DFT results

crystal	space group	method	result
monoclinic BaZnPuO5	C2/c	r2SCAN meta-GGA	electron density of states mass 7.1 m_e; effective density of conduction states at 300 K 4.8e+20 per cm³; distance to the next conduction band of its spin 0.00 eV; hole mass 17 m_e; hole density of states mass 10 m_e; effective density of valence states at 300 K 8.5e+20 per cm³
monoclinic BaIrCl6	C2/c	r²SCAN+rVV10	electron density of states mass 15 m_e; effective density of conduction states at 300 K 1.5e+21 per cm³; distance to the next conduction band of its spin 0.00 eV; hole mass 7.4 m_e; hole density of states mass 5.6 m_e; effective density of valence states at 300 K 3.3e+20 per cm³
triclinic C20H17GeN	P-1	r²SCAN+rVV10	electron density of states mass 2.6 m_e; effective density of conduction states at 300 K 1.1e+20 per cm³; distance to the next conduction band 0.25 eV; hole mass 9.4 m_e; hole density of states mass 7.3 m_e; effective density of valence states at 300 K 4.9e+20 per cm³
Na6Br5Cl	C2/m	r²SCAN+rVV10	electron density of states mass 0.34 m_e; effective density of conduction states at 300 K 4.9e+18 per cm³; distance to the next conduction band 1.75 eV; hole mass 2.7 m_e; hole density of states mass 5.2 m_e; effective density of valence states at 300 K 2.9e+20 per cm³
trigonal PbNiTeO6	P-31c	r²SCAN+U	electron density of states mass 0.25 m_e; effective density of conduction states at 300 K 3.2e+18 per cm³; distance to the next conduction band of its spin 1.62 eV; hole mass 3.9 m_e; hole density of states mass 7.9 m_e; effective density of valence states at 300 K 5.6e+20 per cm³
orthorhombic K5AsS4Cl2	Amm2	r²SCAN+rVV10	electron density of states mass 2.0 m_e; effective density of conduction states at 300 K 7.2e+19 per cm³; distance to the next conduction band 1.71 eV; hole mass 2.5 m_e; hole density of states mass 3.8 m_e; effective density of valence states at 300 K 1.8e+20 per cm³
RaSrSiS4	P21/m	r²SCAN+rVV10	electron density of states mass 2.1 m_e; effective density of conduction states at 300 K 7.6e+19 per cm³; distance to the next conduction band 0.10 eV; hole mass 1.4 m_e; hole density of states mass 4.6 m_e; effective density of valence states at 300 K 2.5e+20 per cm³
orthorhombic ordered Cd0.5Zn0.5S	Pna21	r2SCAN meta-GGA	electron density of states mass 0.18 m_e; effective density of conduction states at 300 K 2e+18 per cm³; distance to the next conduction band 1.20 eV; hole mass 1.2 m_e; hole density of states mass 1.7 m_e; effective density of valence states at 300 K 5.6e+19 per cm³